{"formula": "CaAg3Ga2", "sg": "Cmmm", "case": "-1% biaxial strain in the (001) plane", "xc": "MACE-MPA-0 (machine-learned potential)", "E_strain [meV atom⁻¹]": 1.340, "average in-plane stress (σ_xx + σ_yy)/2 (tensile > 0) [GPa]": -1.081}
{"formula": "PdGaIn4 intermetallic", "sg": "P4/mmm, no. 123", "xc": "r2SCAN meta-GGA", "phonon-limited basal-plane resistivity at 300 K [micro-ohm cm]": 10.69, "300 K lattice-scattering resistivity along c [micro-ohm cm]": 11.22, "electron-phonon interaction constant lambda": 0.426, "mean free path of electrons at 300 K [nm]": 12.38}
{"formula": "CuTaSn intermetallic", "sg": "P6_3/mmc, no. 194", "xc": "r2SCAN meta-GGA", "E_f [eV atom⁻¹]": 0.16}
{"formula": "AuAg3Sr4P2Sb2", "sg": "Imm2, no. 44", "xc": "r2SCAN meta-GGA", "mean atomic volume [Å³ per atom]": 26.0}
{"formula": "TaNb2Mn3 intermetallic", "sg": "P4/mmm, no. 123", "xc": "DFT-LDA", "E_f [eV atom⁻¹]": -0.18}
{"formula": "YZnGa intermetallic", "sg": "P6_3mc, no. 186", "case": "under 8 GPa pressure", "xc": "MS-B86bl", "mean atomic volume [Å³ per atom]": 18.4}
{"formula": "LaZnSi", "sg": "P-6m2", "xc": "optB88-vdW", "electronic density of states near the Fermi level (within about 0.4 eV) [states/eV per atom]": 0.641}
{"formula": "barium strontium calcium oxide BaSrCa2O8", "sg": "C2/m, no. 12", "xc": "r²SCAN+D3(BJ)", "remark": "doubtful", "electron effective mass m* [m0]": 0.82}
{"formula": "AuCNS", "sg": "R3m, no. 160", "xc": "r2SCAN meta-GGA", "electron effective mass m* [m0]": 0.53}
{"formula": "hafnium vanadium phosphide HfV3P2", "sg": "I4mm, no. 107", "case": "ε_biax = -0.75% in the (110) plane", "xc": "r2SCAN meta-GGA", "calculated energy band gap [eV]": 0.00}
{"formula": "potassium sodium magnesium arsenide KNaMg2As2", "sg": "P4mm, no. 99", "xc": "GGA-PBEsol", "E_f [eV atom⁻¹]": -0.64}
{"formula": "SnMg4GeO8", "sg": "F-43m, no. 216", "xc": "r2SCAN meta-GGA", "remark": "doubtful", "hole effective mass (harmonic mean over directions) [m0]": 0.912}